5-atom Ni nanocluster on β-Si₃N₄(101̄0) whose surface holds 4.5 NH₂ and 4.5 NH per nm², unreacted with the surface by PBEsol (remark: the same calculation in r2SCAN+rVV10 missed its lab check; an atom lies within the surface; rests on an intact structure that is metastable against reacting with the surface; the program warned about an electronic state; the flat form isn't level) => total energy difference, heaped or upright configuration minus flat-lying configuration -1.19 eV
single Co atom adsorbed at a close-packed step of Mo(110) by transition-state theory on PBEsol with r2SCAN+rVV10's prefactor (remark: the same calculation in r2SCAN+rVV10 missed its lab check on barriers; functionals disagree on its spin) => hopping rate per path along the step edge, at its foot, at 25 °C 260 s⁻¹, hopping rate per path along the step edge, at its foot, at 100 °C 27000 s⁻¹, hopping rate per path along the step edge, at its foot, at 250 °C 5.2e+06 s⁻¹, hopping rate per path along the step edge, at its foot, at 400 °C 9.6e+07 s⁻¹
5-coordinated surface site of GaF₃ (011̄2), ligand transfer F* + SiHCl(CH3)2 → Cl* + SiHF(CH3)2, which hands Cl to a top Ga atom (originally bonded to 5 F), 2.01 nm² cell by HSE06-D3(BJ)//r2SCAN+rVV10 (remark: not checked against measurements) => energy of the most stable bound configuration located relative to reactants at infinite separation -1.92 eV
free-standing wurtzite (P6_3mc) GaN(0001) slab with 10 cation layers, 2×2 cell, with 1 × (N³⁻ added on the positive face and N³⁻ taken off on the negative face) per 35 Å² cell by r2SCAN+rVV10 (remark: not checked against measurements) => mean Bader charge of the cations in cation layer 1 from the face the polarization points toward 1.55 e, mean Bader charge of the cations in cation layer 2 from the face the polarization points toward 1.61 e, mean Bader charge of the cations in cation layer 3 from the face the polarization points toward 1.62 e, mean Bader charge of the cations in cation layer 4 from the face the polarization points toward 1.62 e, mean Bader charge of the cations in cation layer 5 from the face the polarization points toward 1.62 e, mean Bader charge of the cations in cation layer 6 from the face the polarization points toward 1.62 e
free-standing (1̄11) slab of monoclinic (P21/c) HfO₂ with 5 cation layers, with 1 HF taken up on each face per 44 Å² cell by r2SCAN+rVV10 (remark: not checked against measurements) => mean Bader charge of the cations in cation layer 1, counted inward from the surface and averaged over the two faces 2.65 e, mean Bader charge of the cations in cation layer 2, counted inward from the surface and averaged over the two faces 2.66 e, mean Bader charge of the cations in cation layer 3, counted inward from the surface and averaged over the two faces 2.65 e
a bilayer of GaSe-type Ga2SeTe (Te-Ga-Ga-Se from the bottom) on ZrSe2 in AbC BccB stacking, sites lettered from the bottom, anions in capitals, strained to a common lattice by r2SCAN+rVV10 (remark: not checked against measurements; rough, as the gap is nearly or fully closed) => energy relative to AbC AbbA stacking 13.23 meV per unit cell, interlayer gap Δz between the interfacial atomic planes 3.408 Å, electrostatic potential of the top vacuum region relative to the bottom one -268.7 mV, in-plane rigid-layer mode frequency 11.0 cm-1, ω_LBM (rigid layers) 26.4 cm-1, interlayer charge transfer (electrons moved from the lower to the upper layer) -2.19 ×10¹² cm⁻²
GaAs (F-43m), cleavage on the (111) plane, cut between atomic planes 2.46 Å apart, with Ga outermost on one side and As on the other by r²SCAN (remark: on a k-mesh that may miss the band edges) => calculated E_g (rigid opening δ = 1.4 Å) 0.00 eV, calculated E_g (rigid opening δ = 1.9 Å) 0.00 eV, calculated E_g (rigid opening δ = 2.6 Å) 0.00 eV, calculated E_g (rigid opening δ = 3.6 Å) 0.00 eV
the reaction AlH3(N(CH3)3)* → AlH2(N(CH3)3)* + H* on Al/Ni-terminated NiAl(110) precovered with 1.2 iPr-amd per nm², 1.64 nm² cell, iPr-amd: N,N'-diisopropylacetamidinate by optB88-vdW//rev-vdW-DF2 (remark: the same calculation in rev-vdW-DF2 missed its lab check on clean surfaces' barriers; the clean surface's cell may differ in width) => ΔE_a,app (covered − clean), with gas-phase reference states 0.25 eV
the reaction BH3* → BH2* + H* on Ir(111) precovered with 21.3 B per nm², 1.03 nm² cell by RPBE//rev-vdW-DF2 (remark: not checked against measurements; the surface itself rearranges; the layer rearranges into a higher form than its reference, and a lower one may exist; the search may have missed a lower arrangement of the layer) => reaction energy E_rxn, non-interacting separate adsorbates -1.01 eV
amorphous In-Ga oxide (In:Ga = 1:2), O atom (bonded to 3 Ga at 1.81 to 1.97 Å) (the higher in coupling of 2 such), defect-free, quenched sample 4 by HSE06 on r2SCAN geometries (remark: such values missed their lab check; a learned potential made the glass) => electric quadrupole coupling constant C_Q of the O-17 nucleus 5.51 MHz
2H-molybdenum disulfide (P6₃/mmc), niobium-nitrogen pair (Nb_{Mo}–N_{S}), 2H polytype, at the measured lattice, charge 0, atom: Mo with 1 N at 2.00 Å and 5 S at 2.40 to 2.43 Å, 2.0 Å from the defect by PBEsol ΔSCF on r2SCAN geometries (remark: such values missed their lab check, which had only other elements) => binding-energy shift of the Mo 3d photoemission peak from its position in the defect-free material -0.11 eV
alpha-molybdenum ditelluride, iridium on the molybdenum site by DD-RSH-CAM (remark: spin-orbit coupling matters here, and is left out; less sure for a partly filled d or f shell) => (+1/0) charge transition level above the VBM 0.33 eV, (+1/0) charge transition level below the CBM 0.81 eV, (0/-1) charge transition level above the VBM 0.74 eV, (0/-1) charge transition level below the CBM 0.40 eV
reaction Ru(Me-amd)2(CO)2* → Ru(CH3NC(CH3)NCH2)(Me-amd)(CO)2* + H* on Ru(10-15) precovered with 1.8 Me-amd per nm², 1.69 nm² cell, Me-amd: N,N'-dimethylacetamidinate by RPBE//rev-vdW-DF2 (remark: the reactant is unbound in this method, so this means little) => barrier height from the adsorbed reactant to the transition state 0.78 eV
aqueous cleavage of the Si-H bond of Si-H on the dimer of a nine-atom cage cut from Si(100) and capped with H (a cluster model of silicon) by HF with H3O⁺, 3 further explicit waters, etchant at 1 mol/L, its parts already together, direct path with no adduct by PBE0-D3(BJ)/SMD//B3LYP-D4 (remark: this method missed its lab check; the change with temperature is unreliable) => base-10 logarithm of the per-bond Eyring rate in s⁻¹ at 80 °C and a pre-associated etchant concentration of 1 mol L⁻¹ -7.9
monoclinic gallium oxide, sulfur on the oxygen site, charge +1, spin 1/2, on the O site with 3 Ga at a mean 1.91 Å, about C1 symmetry, nucleus: O with 3 Ga at 1.85 to 1.92 Å, 3.24 Å from the atom with the most spin by DD-PBE0 on HSE06 geometries (remark: this charge is never the stable one) => isotropic ¹⁷O HFCC -11.0 MHz, ¹⁷O dipolar hyperfine coupling T (A∥ = a_iso + 2T) -4.76 MHz, e²qQ/h for ¹⁷O 6.91 MHz, net spin within the atom's Voronoi cell 0.029 electrons
reaction Al(C2H5)2(MeCp)* → Al(C2H5)2* + (MeCp)* on Al-terminated D023-ZrAl3(110) by harmonic transition-state theory on rev-vdW-DF2 (remark: this method missed its lab check on barriers; a reactant or product has no intact minimum) => 200 °C forward rate constant, log10(k/s⁻¹) 10.0, 300 °C forward rate constant, log10(k/s⁻¹) 10.4, 400 °C forward rate constant, log10(k/s⁻¹) 10.7, log10 of the fraction of gas-phase collisions with the surface that lead to reaction at 300 °C 0.0